First-principles data

* TaO5As in No. 19: r2SCAN, of the electrons alone, at long wavelengths birefringence Δn 0.084, refractive index n 1.898
* LaTiO2N (lanthanum titanium oxynitride) in No. 24: r2SCAN, of the electrons alone, at long wavelengths birefringence Δn 0.449, refractive index n 2.777